Calculations on the gas-phase reaction BiCl2(OMe) → BiCl2 + OMe with CCSD(T)//PBE0-D3(BJ) (remark: not checked against measurements) yield a bond dissociation enthalpy at 298 K of 260.0 kJ/mol.
Calculations on a free-standing Hf0.5Zr0.5O2 slab (parent phase: tetragonal P42/nmc, orientation: (110), cation layers: 6) (indexed on a 3.6 × 3.6 × 5.2 Å cell, Hf and Zr in alternate planes, at +1.5% biaxial strain, bare, held to its symmetry) with r²SCAN+rVV10 (remark: not checked against measurements; keeps its phase only while its symmetry is held; the k-mesh can miss a band edge) yield an electron affinity (from the bulk band edge, mean of both faces) of 3.26 eV.
Calculations on PF3 adsorbed on Si-terminated MnP-type RhSi(011) (axes b < a < c) with RPBE//rev-vdW-DF2 (remark: the same calculation in rev-vdW-DF2 missed its lab check) yield an adsorption energy (negative if bound) of -0.59 eV and a formation energy (against HF(g), PH3(g) and H2(g)) of -1.60 eV.
Calculations on CHCO* → CHC* + O* on Ru(10-11) with rev-vdW-DF2 yield a C-O distance in the transition state (breaking bond) of 1.89 Å, a magnitude of the transition state's imaginary frequency (rigid slab) of 491 cm-1, a net Bader charge on the adsorbate in the transition state of -1.18 e and a zero-point correction to the forward barrier of -0.04 eV.